Formula & Space group & Case & Theory & Remark & Result & experiment \\
\hline
C$_3$PbSn$_2$ & P3m1 & In$_{Sn}$ center (site 2 of 2), 1 in 8 & GGA-PBEsol & - & lattice parameter along the a axis 3.604 Å; unit-cell edge length c 8.874 Å; average distance from the dopant site to its 4 nearest neighbors 2.222 Å; change in average atomic volume 0.285 % & - \\
Ge$_2$NiPd$_2$Ru(100) slab & P4/nmm & 5.5 Å film & LDA & - & work function Φ 4.9 eV & - \\
chalcopyrite silver indium sulfide & - & Hg$_{Ag}$ center, 1 in 8 & r²SCAN & - & calculated largest eigenvalue gap in the neighborhood of the Fermi level 0.583 eV; calculated HOMO-LUMO energy gap ΔE$_{HL}$ 0.000 eV & undoped AgInS2 (chalcopyrite, I-42d): band gap = 1.9 eV \\
BiSb3SeTe5 & Cm & neutral Sb interstitial, 30-atom cell, from the pure elements & GGA-PBE & doubtful: it includes the strain energy of another functional's geometry & E$_{form}$ 2.5 eV & - \\
S$_6$Sn$_2$Zr & - & atomically thin sheet & GGA-PBEsol & - & hole conductivity effective mass (directional harmonic mean) 0.332 m₀ & - \\
defect chalcopyrite zinc indium selenide & - & neutral V$_{Zn}$ center, under -1% of biaxial strain in the (001) plane, 35-atom cell & r²SCAN & doubtful & total spin moment per cell 2 μ_B & - \\
kyanite (Al$_2$O$_5$Si) & - & Ge$_{Si}$ center (site 2 of 2), 1 in 4 & PBE0@PBE & - & calculated largest eigenvalue gap in the neighborhood of the Fermi level 7.838 eV; calculated HOMO-LUMO energy gap ΔE$_{HL}$ 7.838 eV & undoped Al2O5Si (kyanite, P-1): band gap = 9.4 eV (300 K, normal-incidence specular reflectance) \\
chalcopyrite silver gallium sulfide(110) slab & I-42d & 4.0 Å film & HSE06@PBE & - & calculated electronic band gap 3.6 eV & bulk AgGaS2 (chalcopyrite, I-42d): band gap = 2.7 eV (298 K) \\
ordered Mg$_{0.6}$Zn$_{0.4}$O(100) slab & C2/m & 4.4 Å film & SevenNet-0 (machine-learned potential) & - & surface formation energy 2.2 J m⁻² & - \\
GeSiW & C2/m & Al$_{Si}$ center, 1 in 12 & r²SCAN & - & average DOS within approximately ±0.4 eV of the Fermi level 0.164 states/eV per atom & - \\
L12 PtFe3 & Pm-3m & (111) surface, 8.6 Å film & GGA-PBE & - & DOS spin polarization near E$_F$ -76.83 %; max. atomic spin moment m$_s$ 2.853 μ_B & - \\
Au$_4$GeKSn & Ima2 & - & r²SCAN & doubtful: it includes the strain energy of another functional's geometry & ΔH$_f$ -0.2 eV per atom & - \\
ordered Cs$_{0.25}$Rb$_{0.75}$H & Pm-3m & neutral Cs$_{i}$ center, 32-atom cell, from the pure elements & MACE-MPA-0 (machine-learned potential) & - & E$_{form}$ 1.5 eV & - \\
In3Ga3As5Sb & P3m1 & - & HSE & - & calculated HOMO-LUMO energy gap ΔE$_{HL}$ 0.067 eV & - \\
AgNaO(110) slab & F-43m & 6.0 Å film & GGA-PBE & - & mean NN distance 2.166 Å; slab thickness between the outermost nuclei 4.661 Å; minimum interatomic distance 2.059 Å & - \\
ordered Mg$_{0.4}$Zn$_{0.6}$S$_{0.6}$Se$_{0.4}$(11-20) slab & R3m & 7.9 Å film & GGA-PBEsol & - & mean NN distance 2.345 Å; slab thickness between the outermost nuclei 6.806 Å; minimum interatomic distance 2.236 Å & - \\